Computed values

When an ordered monolayer of the carboxylic acid C12H25NO2 (R-COOH → RCOO* + ½ H2, R = 11-aminoundecyl) on bare Ir(111) (3.93 molecules per nm², 1 per cell) is calculated with BEEF-vdW on rev-vdW-DF2 geometries (remark: not checked against measurements; a thicker slab probably binds a little more strongly), the reaction energy per molecule (from the uncoated surface and the gas, negative if favourable) is -1.25 eV.

We ran DD-r2SCAN on a substitutional Tc impurity at the Si site in β-silicon nitride (N↑ − N↓ equivalent to 1 μB at q = -2 and 0 μB at q = -3, higher-lying local minimum at q = -2) (remark: one charge is never the lowest (negative U)) and found that its mass-weighted displacement ΔQ between the charge states (-2/-3) is 1.73 amu^½ Å and its largest displacement of an atom between the charge states (-2/-3) is 0.14 Å.

We ran r2SCAN meta-GGA on a Ga atom (bonded to 4 O; 3.06 Å from the defect) at interstitial H (charge -1; as H on metal; nearest metals Ga at 1.7 Å, Zn at 1.8 Å, Ga at 2.7 Å, Ga at 3.1 Å and In at 3.2 Å) in amorphous phase of In-Ga-Zn-O with 2:3:1 cation stoichiometry (remark: such values missed their lab check; a learned potential made the glass; usually not the lowest form at this charge) and found that its quadrupole coupling C_Q of ⁷¹Ga is 24.4 MHz and its field-gradient asymmetry η is 0.35.

When a Si atom (bonded to 1 O at 1.61 Å and 3 Si at 2.32 to 2.33 Å; bonded to the added O; 5.6 Å into the Si from the Si/SiO2 interface at the channel's upper face) at interstitial O (charge 0; 6.5 Å into the Si from the Si/SiO2 interface at the channel's upper face) in a stack of film of HfO₂ on SiO₂-covered Si(001) is calculated with PBEsol ΔSCF on HSE06 geometries (remark: atoms' shifts narrowly missed their lab check; one small model of the interface; the frozen core made Si's shifts 12% too large in test molecules), the core-level Si 2p binding-energy shift (relative to the mean line inside the Si without the defect) is 0.49 eV, the initial-state part of the Si 2p shift (relative to the mean line inside the Si without the defect) is 0.19 eV and the final-state (screening) part of the Si 2p shift (relative to the mean line inside the Si without the defect) is 0.30 eV.